Simulation summary

| crystal | symmetry | case | functional | remark | result |
|---|---|---|---|---|---|
| ZrTi$_{2}$Ni$_{3}$Si$_{3}$ | P3m1 | biaxially strained by -1.5% in the (0001) plane | r2SCAN meta-GGA | - | lowest q = 0 optical phonon frequency ν$_{opt}$ (minus sign if imaginary) 126.1 cm-1 |
| InAl3As4 | P3m1 | - | r2SCAN meta-GGA | - | lowest q = 0 optical phonon frequency ν$_{opt}$ (minus sign if imaginary) 46.27 cm-1 |
| SrRu2O6 | P-31m | -1.6% biaxial strain in the (10-10) plane | GAM | - | lowest q = 0 optical phonon frequency ν$_{opt}$ (minus sign if imaginary) 112.3 cm-1 |
| CSbO3 | R-3m | - | rVV10 | - | lowest q = 0 optical phonon frequency ν$_{opt}$ (minus sign if imaginary) -115.8 cm-1 |
| AgInGeSe$_{4}$ | I$\bar{4}$ | [001] axis strained by +1.5%, remaining dimensions unchanged | HSE06 hybrid DFT | - | lowest q = 0 optical phonon frequency ν$_{opt}$ (minus sign if imaginary) 46.83 cm-1 |
| MgPtO$_{3}$ | Cmcm | - | HSE06 hybrid DFT | - | lowest q = 0 optical phonon frequency ν$_{opt}$ (minus sign if imaginary) 76.44 cm-1 |
| MgCdZn2S4 | Cm | +2.4% biaxial strain in the (001) plane | GGA-PBEsol | - | lowest q = 0 optical phonon frequency ν$_{opt}$ (minus sign if imaginary) 59.21 cm-1; direction-averaged optical dielectric constant 5.637; orientationally averaged refractive index in the long-wavelength limit 2.374 |
| HfSn2S6 | R-3 | at 1 GPa | optB88-vdW | - | lowest q = 0 optical phonon frequency ν$_{opt}$ (minus sign if imaginary) 13.39 cm-1 |
| Ag2Ni3Zn | P4/mmm | - | PET-OMat-S (machine-learned potential) | - | lowest q = 0 optical phonon frequency ν$_{opt}$ (minus sign if imaginary) 90.68 cm-1 |
| PdNiSi | P4/nmm | - | HSE06 hybrid DFT | - | lowest q = 0 optical phonon frequency ν$_{opt}$ (minus sign if imaginary) 128.1 cm-1 |
| PtCu$_{2}$ | C2/m | - | r2SCAN meta-GGA | - | lowest q = 0 optical phonon frequency ν$_{opt}$ (minus sign if imaginary) 86.98 cm-1 |
| V$_{4}$Cr | R$\bar{3}$m | - | r2SCAN meta-GGA | - | lowest q = 0 optical phonon frequency ν$_{opt}$ (minus sign if imaginary) 218.2 cm-1 |
| barium iridium zinc oxide (Ba2IrZnO6) | Fm-3m | +2% biaxial strain parallel to (001), zero out-of-plane strain | r2SCAN meta-GGA | not the ground state | lowest q = 0 optical phonon frequency ν$_{opt}$ (minus sign if imaginary) 98.15 cm-1 |
| ordered Li$_{0.5}$Rb$_{0.5}$NaS | P4mm | - | PET-OMAD-S+D3(BJ) (machine-learned potential) | - | lowest q = 0 optical phonon frequency ν$_{opt}$ (minus sign if imaginary) -111.4 cm-1 |
| CdZn$_{2}$STe$_{2}$ | I$\bar{4}$m2 | +3% [001] uniaxial strain | Stillinger-Weber (force field) | - | lowest q = 0 optical phonon frequency ν$_{opt}$ (minus sign if imaginary) 69.66 cm-1 |
| Cs2GeP2 | Ibam | - | r2SCAN meta-GGA | - | lowest q = 0 optical phonon frequency ν$_{opt}$ (minus sign if imaginary) 39.27 cm-1; direction-averaged optical dielectric constant 5.287; orientationally averaged refractive index in the long-wavelength limit 2.299 |
| ordered PbZnS$_{0.5}$Se$_{1.5}$ | R3m | at the lattice parameters of Hg$_{2}$Zn$_{2}$SSe$_{3}$ | GGA-PBEsol | - | lowest q = 0 optical phonon frequency ν$_{opt}$ (minus sign if imaginary) -48.22 cm-1 |
| AgSbF6 | R-3 | at 3 GPa | HSE06 hybrid DFT | - | lowest q = 0 optical phonon frequency ν$_{opt}$ (minus sign if imaginary) 82.41 cm-1 |
| ScGa4AlP6 | P3m1 | - | r2SCAN meta-GGA | - | lowest q = 0 optical phonon frequency ν$_{opt}$ (minus sign if imaginary) 29.22 cm-1; direction-averaged optical dielectric constant 9.028; orientationally averaged refractive index in the long-wavelength limit 3.005; birefringence (n$_{e}$ − n$_{o}$) 0.007 |
| Ga4In2PSb5 | P3m1 | -1.2% biaxial strain in the (11-20) plane | r2SCAN meta-GGA | - | lowest q = 0 optical phonon frequency ν$_{opt}$ (minus sign if imaginary) 25.96 cm-1 |
| AuAg$_{2}$In | I$\bar{4}$m2 | - | GGA-PBEsol | - | lowest q = 0 optical phonon frequency ν$_{opt}$ (minus sign if imaginary) 81.48 cm-1; basal-plane resistivity due to electron-phonon scattering at room temperature 6.087 μΩ-cm; c-axis electron-phonon resistivity at room temperature 5.753 μΩ-cm; EPC constant λ 0.342; conduction-electron mean free path at room temperature 15.58 nm |
| ordered CuInS$_{1.5}$Te$_{0.5}$ | C2 | - | GGA-PBEsol | - | lowest q = 0 optical phonon frequency ν$_{opt}$ (minus sign if imaginary) 64.02 cm-1 |
| Sr$_{2}$LaFeO$_{6}$ | Fm$\bar{3}$m | at the lattice parameters of Ba$_{2}$LaFeO$_{6}$ | MACE-MPA-0 (machine-learned potential) | - | lowest q = 0 optical phonon frequency ν$_{opt}$ (minus sign if imaginary) -142.8 cm-1 |
| CaBiN | Pmmn | - | GGA-PBEsol | - | lowest q = 0 optical phonon frequency ν$_{opt}$ (minus sign if imaginary) 23.28 cm-1 |
| BaSb2O6 | Pbam | - | PET-OMat-S+D3(BJ) (machine-learned potential) | - | lowest q = 0 optical phonon frequency ν$_{opt}$ (minus sign if imaginary) 63.24 cm-1 |
| Co$_{5}$Li | P4/mmm | - | PET-OMat-S (machine-learned potential) | - | lowest q = 0 optical phonon frequency ν$_{opt}$ (minus sign if imaginary) 91.01 cm-1 |
| Lu$_{2}$Ge$_{2}$O$_{7}$ (lutetium pyrogermanate) | Fd$\bar{3}$m | at the lattice parameters of Lu$_{2}$Si$_{2}$O$_{7}$ | r2SCAN meta-GGA | - | lowest q = 0 optical phonon frequency ν$_{opt}$ (minus sign if imaginary) 78.73 cm-1; direction-averaged optical dielectric constant 4.014; orientationally averaged refractive index in the long-wavelength limit 2.003; birefringence (n$_{e}$ − n$_{o}$) 0.000 |
| NaLaTi2O6 | R3 | - | HSE06 hybrid DFT | - | lowest q = 0 optical phonon frequency ν$_{opt}$ (minus sign if imaginary) 38.75 cm-1 |
| H$_{2}$HgF$_{4}$ | C2/m | - | optB88-vdW | - | lowest q = 0 optical phonon frequency ν$_{opt}$ (minus sign if imaginary) 97.09 cm-1 |
| MgHf$_{2}$Pd$_{3}$ | P4/mmm | - | GGA-PBEsol | - | lowest q = 0 optical phonon frequency ν$_{opt}$ (minus sign if imaginary) 60.54 cm-1 |
| PGaSO$_{6}$ | P312 | - | r2SCAN meta-GGA | - | lowest q = 0 optical phonon frequency ν$_{opt}$ (minus sign if imaginary) -431.6 cm-1 |
| CrFeCoSn | F$\bar{4}$3m | - | GGA-PBEsol | doubtful | lowest q = 0 optical phonon frequency ν$_{opt}$ (minus sign if imaginary) 163.1 cm-1 |